Calculated properties

r²SCAN run on rubidium vanadium bromide RbVBr6 [No. 216], ε_[001] = +4.5%, uniaxial finished: computed energy gap = 0.37 eV